Simulation summary

When the reaction N-H* + Ru(EtCp)2 → N-Ru(EtCp)* + EtCpH (Ru(EtCp)2 = bis(ethylcyclopentadienyl)ruthenium) at a full inhibitor layer of acetylacetone (enol) (bound by Hacac + NH2* → C5H7O2* + NH3; 3.4 per nm²), less one molecule per cell, on NH2/NH-terminated amorphous Si3N4 (4.3 NH2/nm², 4.3 NH/nm²) (1.16 nm² cell, gas at 10 Pa) is calculated with transition-state theory on r2SCAN+rVV10 (remark: not checked against measurements; its edge-sharing tetrahedra may be unusually reactive; one patch of a glass that a learned potential made; the slab has a lower form; with estimated vibrations), the activation energy of the reaction from the adsorbed state, from the local Arrhenius slope at 250 °C is 3.25 eV, the log10 of the frequency factor for reaction of the adsorbed molecule in s⁻¹ at 250 °C is 12.9, the log10(k/s⁻¹) from the adsorbed state at 250 °C is -18.4, the log10 k_r (reverse reaction, k_r in s⁻¹) at 250 °C is 7.4, the activation energy from the local Arrhenius slope for gaseous product desorption at 250 °C is 0.61 eV and the lg(A/s⁻¹), desorption of the gaseous product, T = 250 °C is 18.4.

We ran transition-state theory on r2SCAN+rVV10 on the reaction Hf(NMe2)4 → C8H23HfN4* + H* (by C-H scission; Hf(NMe2)4 = tetrakis(dimethylamido)hafnium) at a full inhibitor layer of benzenethiol (bound by PhSH → C6H5* + S* + ½ H2; 1.9 per nm²) on bare Ru(0001) surface (1.57 nm² cell, gas at 10 Pa) (remark: not checked against measurements; the inhibitors move aside, over an unknown barrier; with estimated vibrations) and found that its activation energy of the reaction from the adsorbed state, from the local Arrhenius slope at 250 °C is 1.08 eV, its log10 of the frequency factor for reaction of the adsorbed molecule in s⁻¹ at 250 °C is 8.6, its log10(k/s⁻¹) from the adsorbed state at 250 °C is -1.8, its log10 k_r (reverse reaction, k_r in s⁻¹) at 250 °C is 5.1 and its log10 γ (γ = reaction probability per collision) at 250 °C is -13.0.

We ran transition-state theory on rev-vdW-DF2//r2SCAN+rVV10 on the reaction Ru(tmm)(CO)3 → Ru(tmm)(CO)2* + CO (Ru(tmm)(CO)3 = tricarbonyl(trimethylenemethane)ruthenium) at a full inhibitor layer of aniline (bound by aniline + OH* → C6H6N* + H2O; 4.2 per nm²) on a-HfO2 (6.7 OH/nm²) (1.19 nm² cell, gas at 10 Pa) (remark: not checked against measurements; a surface atom is drawn up, over an unknown barrier; from a constrained structure, not a true saddle; one patch of a glass that a learned potential made; with estimated vibrations) and found that its activation energy of the reaction from the adsorbed state, from the local Arrhenius slope at 250 °C is 3.53 eV, its log10(k/s⁻¹) from the adsorbed state at 250 °C is -20.8 and its log10 γ (γ = reaction probability per collision) at 250 °C is -35.3.

When the reaction MoOCl4* + H2 → MoHOCl3* + HCl on amorphous Ta2O5 surface with 4.7 OH groups per nm² on which MoCl5 has dissociated into adsorbed MoCl4 and Cl (one O atom moves from the surface to Mo as the product relaxes) (1.27 nm² cell, gas at 10 Pa) is calculated with transition-state theory on ωB97M-V//r2SCAN+rVV10 (remark: not checked against measurements; one patch of a glass that a learned potential made; the precursor's own reaction is doubtful; the reference surface relaxed to a lower form; the slab has a lower form), the activation energy of the reaction from the adsorbed state, from the local Arrhenius slope at 250 °C is 1.25 eV, the log10(k/s⁻¹) from the adsorbed state at 250 °C is -1.9, the log10 k_r (reverse reaction, k_r in s⁻¹) at 250 °C is 8.4 and the log10 γ (γ = reaction probability per collision) at 250 °C is -14.3.

We ran transition-state theory on rev-vdW-DF2//r2SCAN+rVV10 on the reaction O-H* + MoO2Cl2 → O-MoO2Cl* + HCl at a full inhibitor layer of tris(dimethylamino)(methyl)silane (bound by SiMe(NMe2)3 + H* → SiC5H15N2* + C2H7N; 1.4 per nm²), less one molecule per cell, on a-SiO2 (4.1 OH/nm²) (1.45 nm² cell, gas at 10 Pa) (remark: not checked against measurements; one patch of a glass that a learned potential made; the slab has a lower form; with estimated vibrations) and found that its activation energy of the reaction from the adsorbed state, from the local Arrhenius slope at 400 °C is 0.70 eV, its log10(k/s⁻¹) from the adsorbed state at 400 °C is 8.0, its log10 k_r (reverse reaction, k_r in s⁻¹) at 400 °C is 8.8, its activation energy from the local Arrhenius slope for gaseous product desorption at 400 °C is 0.49 eV, its log10 of the desorption rate constant of the gaseous product in s⁻¹ at 400 °C is 12.3 and its log10 γ (γ = reaction probability per collision) at 400 °C is -5.3.

We ran transition-state theory on optB88-vdW//r2SCAN+rVV10 on the reaction Mo(cht)(CO)3 → C10H7MoO3* + H* (by C-H scission, on the surface's metal atoms; Mo(cht)(CO)3 = tricarbonyl(cycloheptatriene)molybdenum) at a full inhibitor layer of acetic acid (bound by AcOH → C2H3O2* + ½ H2; 5.6 per nm²) on clean TiN(100) (1.78 nm² cell, gas at 10 Pa) (remark: not checked against measurements; from a constrained structure, not a true saddle; with estimated vibrations) and found that its activation energy of the reaction from the adsorbed state, from the local Arrhenius slope at 250 °C is 3.91 eV, its log10(k/s⁻¹) from the adsorbed state at 250 °C is -26.9 and its log10 γ (γ = reaction probability per collision) at 250 °C is -38.7.

We ran transition-state theory on rev-vdW-DF2//r2SCAN+rVV10 on the reaction benzotriazole → C6H4N3* + H* (by C-H scission) on bare W(110) surface (1.13 nm² cell, gas at 10 Pa) (remark: this method missed its lab check on sticking probabilities; with estimated vibrations) and found that its activation energy of the reaction from the adsorbed state, from the local Arrhenius slope at 250 °C is 0.59 eV, its log10(k/s⁻¹) from the adsorbed state at 250 °C is 7.6, its log10 k_r (reverse reaction, k_r in s⁻¹) at 250 °C is 3.3 and its log10 γ (γ = reaction probability per collision) at 250 °C is 0.0.

We ran transition-state theory on r2SCAN+rVV10 on the reaction AlMe2(OiPr) → AlMe(OiPr)* + Me* (AlMe2(OiPr) = isopropoxodimethylaluminium) at a full inhibitor layer of acetylacetone (enol) (bound by Hacac → C5H7O2* + ½ H2; 2.7 per nm²), less one molecule per cell, on bare Cu(111) surface (1.48 nm² cell, gas at 10 Pa) (remark: not checked against measurements; a lower path may exist; from a constrained structure, not a true saddle; the inhibitors move aside, over an unknown barrier; with estimated vibrations) and found that its activation energy of the reaction from the adsorbed state, from the local Arrhenius slope at 250 °C is 0.82 eV, its log10 of the frequency factor for reaction of the adsorbed molecule in s⁻¹ at 250 °C is 13.1, its log10(k/s⁻¹) from the adsorbed state at 250 °C is 5.2, its log10 k_r (reverse reaction, k_r in s⁻¹) at 250 °C is 10.8 and its log10 of the forward turnover frequency in s⁻¹ at 250 °C, neglecting the reverse reaction is 4.3.